DFT results

- atomic H adsorbed on Ru(0001) precovered with 1.3 chd per nm², 1.59 nm² cell, chd: 1,3-cyclohexadiene: rev-vdW-DF2 (remark: the search may have missed a lower arrangement of the layer) net Bader charge on the adsorbate -0.28 e, work function change on adsorption -0.04 eV, highest harmonic wavenumber of the adsorbate 1092 cm-1
- CO adsorbed on bare monoclinic HfO2(-111), coverage 0.76 per nm², intact: r²SCAN+rVV10 net Bader charge on the adsorbate 0.00 e, vacuum level shift on adsorption -0.19 eV